Computed values

Within DFT (r2SCAN), GaAlN2 (gallium aluminum nitride) (P3m1, trigonal) (P3m1 configuration, 38% heteroatomic pairs) is found to have an energy relative to the P3m1 ordering with 25% unlike pairs of 0.512 meV/atom.
Ti2Si2MoC5 (P3m1) (P3m1 order with 12% unlike pairs) was studied in vdW-DF3-opt1 (remark: doubtful: it includes the strain energy of another functional's geometry), where its energy relative to the P3m1 ordering with 25% unlike pairs equals 11.32 meV/atom.